Task: estimate the r2SCAN-D4//ωB97X-D3(BJ) result for the gas-phase dissociation SiHFBrI → SiFBrI + H (remark: not checked against measurements).
Answer: BDE at 0 K 3.59 eV

Q: What does CCSD(T)//ωB97X-D3(BJ) give for the gas-phase dissociation ZnEtBr → ZnBr + C2H5 (remark: not checked against measurements)?
A: The BDE at 0 K is 3.03 eV.

Q: What does PBE0-D3(BJ)//ωB97X-D3(BJ) give for the gas-phase dissociation VOCl3 → VOCl2 + Cl (remark: not checked against measurements)?
A: The BDE at 0 K is 3.22 eV.

Q: What does B2GP-PLYP-D3(BJ)//ωB97X-D3(BJ) give for the gas-phase dissociation Rh(iPr-amd) → Rh + iPr-amd (iPr-amd: N,N'-diisopropylacetamidinato) (remark: not checked against measurements; a ground state's spin is unsure; an atom's spin-orbit lowering may be too small)?
A: The BDE at 0 K is 3.15 eV.

Q: What does B2GP-PLYP-D3(BJ)//ωB97X-D3(BJ) give for the gas-phase dissociation Zr(O)H → ZrO + H (remark: not checked against measurements; a ground state's spin is unsure)?
A: The BDE at 0 K is 2.70 eV.

Q: What does B2GP-PLYP-D3(BJ)//ωB97X-D3(BJ) give for the gas-phase dissociation ZrCl3(NHMe) → ZrCl2(NHMe) + Cl (remark: not checked against measurements)?
A: The BDE at 0 K is 5.05 eV.

Task: estimate the r2SCAN-D4//ωB97X-D3(BJ) result for the splitting of a free CF3CH2OH molecule into neutral CF2CH2OH and F fragments (parent molecule: 2,2,2-trifluoroethanol) (remark: not checked against measurements).
Answer: BDE at 0 K 5.27 eV

Q: What does B2GP-PLYP-D3(BJ)//ωB97X-D3(BJ) give for the gas-phase dissociation AlMe(SH) → AlMe + SH (remark: not checked against measurements)?
A: The BDE at 0 K is 2.58 eV.

Task: estimate the PBE0-D3(BJ)//ωB97X-D3(BJ) result for the gas-phase dissociation CrF2 → CrF + F (remark: not checked against measurements).
Answer: BDE at 0 K 4.97 eV

Task: estimate the r2SCAN-D4//ωB97X-D3(BJ) result for the gas-phase dissociation Fe(iPr-amd) → Fe + iPr-amd (iPr-amd: N,N'-diisopropylacetamidinato) (remark: not checked against measurements; a ground state's spin is unsure).
Answer: BDE at 0 K 3.10 eV

Q: What does PBE0-D3(BJ)//ωB97X-D3(BJ) give for the gas-phase dissociation Mo(NtBu)2F2 → Mo(NtBu)F2 + NtBu (remark: not checked against measurements)?
A: The BDE at 0 K is 4.43 eV.

Task: estimate the r2SCAN-D4//ωB97X-D3(BJ) result for the splitting of a free GeCl2(OH2) molecule into neutral GeCl(OH2) and Cl fragments (remark: not checked against measurements).
Answer: BDE at 0 K 4.21 eV

Task: estimate the r2SCAN-D4//ωB97X-D3(BJ) result for the gas-phase dissociation CF3CF2CH3 → C2F5 + CH3 (parent molecule: 1,1,1,2,2-pentafluoropropane) (remark: not checked against measurements).
Answer: BDE at 0 K 3.87 eV

Q: What does B2GP-PLYP-D3(BJ)//ωB97X-D3(BJ) give for the splitting of a free TaHF3 molecule into neutral TaF3 and H fragments (remark: not checked against measurements)?
A: The BDE at 0 K is 2.52 eV.

Q: What does PBE0-D3(BJ)//ωB97X-D3(BJ) give for Sn(OH)(g) dissociating to Sn(g) and OH(g) (remark: not checked against measurements; an atom's spin-orbit lowering may be too small)?
A: The BDE at 0 K is 3.63 eV.

Q: What does B2GP-PLYP-D3(BJ)//ωB97X-D3(BJ) give for the unimolecular gas-phase decomposition of RuBr2(CO)4 to RuBr2(CO)3 + CO (remark: not checked against measurements)?
A: The BDE at 0 K is 1.27 eV.

Task: estimate the ωB97M-V//ωB97X-D3(BJ) result for the gas-phase dissociation SnMe3(NH2) → SnMe3 + NH2 (remark: not checked against measurements).
Answer: BDE at 0 K 3.31 eV

Task: estimate the PBE0-D3(BJ)//ωB97X-D3(BJ) result for the gas-phase dissociation AlMe2(nBu) → AlMe2 + nBu (remark: not checked against measurements).
Answer: BDE at 0 K 3.19 eV

Task: estimate the CCSD(T)//ωB97X-D3(BJ) result for the splitting of a free BOF molecule into neutral BO and F fragments (remark: not checked against measurements).
Answer: BDE at 0 K 6.84 eV

Task: estimate the r2SCAN-D4//ωB97X-D3(BJ) result for the unimolecular gas-phase decomposition of GeF2(NH2) to GeF2 + NH2 (remark: not checked against measurements).
Answer: BDE at 0 K 1.44 eV

Task: estimate the B2GP-PLYP-D3(BJ)//ωB97X-D3(BJ) result for the gas-phase dissociation ZnH(OSiMe3) → Zn(OSiMe3) + H (remark: not checked against measurements).
Answer: BDE at 0 K 3.40 eV

Task: estimate the ωB97M-V//ωB97X-D3(BJ) result for the splitting of a free MoHCl molecule into neutral MoH and Cl fragments (remark: not checked against measurements).
Answer: BDE at 0 K 3.96 eV

Q: What does ωB97M-V//ωB97X-D3(BJ) give for the gas-phase dissociation Ru(EtCp)Me(CO) → Ru(EtCp)(CO) + CH3 (remark: not checked against measurements)?
A: The BDE at 0 K is 2.52 eV.

Q: What does CCSD(T)//ωB97X-D3(BJ) give for the gas-phase dissociation BH(OMe)2 → B(OMe)2 + H (remark: not checked against measurements)?
A: The BDE at 0 K is 4.57 eV.